{"compound": "the reaction Mo(EtCp)* → Mo* + (EtCp)* on Mo(110)", "method": "r²SCAN+rVV10//rev-vdW-DF2", "remark": "this method puts whole depositions too far uphill", "reaction energy relative to isolated adsorbed species, without coadsorbate interactions [eV]": 0.02}
{"compound": "breakdown of SiCl(CH3)2 already adsorbed on ruthenium (0001) into SiClCH3* and CH3*", "method": "optB88-vdW//rev-vdW-DF2", "remark": "not checked against measurements", "reaction energy relative to isolated adsorbed species, without coadsorbate interactions [eV]": -0.30}
{"compound": "MoOI(ads) → MoO(ads) + I(ads) on hexagonal MoSi2(10-11) (Si termination)", "method": "RPBE//rev-vdW-DF2", "remark": "this method puts whole depositions too far uphill; the surface itself rearranges", "reaction energy relative to isolated adsorbed species, without coadsorbate interactions [eV]": 0.37}
{"compound": "clean W(110) surface", "system": "reaction [C3H9O3Si]* + HfCp(NMe2)3 → NMe2* + [C3H9O3Si]Hf(C5H5)(NMe2)2* (HfCp(NMe2)3 = (cyclopentadienyl)tris(dimethylamido)hafnium) at a full inhibitor layer of trimethoxy(phenyl)silane (bound by SiPh(OMe)3 → SiC9H13O3* + ½ H2; 1.3 per nm²), A = 1.48 nm² per cell", "method": "r²SCAN+rVV10", "remark": "not checked against measurements; a product has no bond to the surface, and might desorb; other bonds change too", "reaction energy to the adsorbed products, relative to the separated reactants [eV]": -1.28}
{"compound": "amorphous SiO2 with 4.1 OH per nm²", "system": "reaction [C2H3O2]* + Mo(cht)(CO)3 → [C2H3O2]Mo(cht)(CO)2* + CO (Mo(cht)(CO)3 = tricarbonyl(cycloheptatriene)molybdenum) at a full inhibitor layer of acetic acid (bound by AcOH + OH* → C2H3O2* + H2O; 3.4 per nm²), 1.45 nm² cell", "method": "rev-vdW-DF2//r²SCAN+rVV10", "remark": "not checked against measurements; one patch of a glass that a learned potential made; the slab has a lower form", "reaction energy to the adsorbed products, relative to the separated reactants [eV]": 0.58, "ΔE_rxn (separated reactants → separated products) [eV]": 0.83}
{"compound": "(2×1) Si(100) with one fluorine atom chemisorbed on each atom of the surface dimers", "system": "etch step (*Si)2(*SiF)Si• + FNO(g) → (*Si)2(*SiF)SiF + NO(g) (the dangling bond taking F from FNO), simulation cell of 1.18 nm²", "method": "HSE06-D3(BJ)//r²SCAN+rVV10 with a ωB97M-V cluster correction", "remark": "not checked against measurements; other bonds change too", "ΔE (separated reactants → separated products) [eV]": -3.15, "energy change on forming the adsorbed products from the separated reactants [eV]": -4.09, "E_des of the gaseous product [eV]": 0.94}
{"compound": "pristine (100) surface of TiN", "system": "reaction [CH3S]* + MoCl5 → Cl* + [CH3S]MoCl4* at a full inhibitor layer of methanethiol (bound by MeSH → CH3S* + ½ H2; 6.2 per nm²), less one molecule per cell,, A = 1.78 nm² per cell", "method": "r²SCAN+rVV10", "remark": "not checked against measurements; in the adsorbed product the ligand only bridges to the surface", "reaction energy to the adsorbed products, relative to the separated reactants [eV]": -2.60}
{"compound": "the reaction Ir(cyclo[CCHCHCHCH])* → Ir* + cyclo[CCHCHCHCH]* on Ir(111)", "method": "rev-vdW-DF2", "remark": "this method puts whole depositions too far uphill", "reaction energy relative to isolated adsorbed species, without coadsorbate interactions [eV]": 0.56}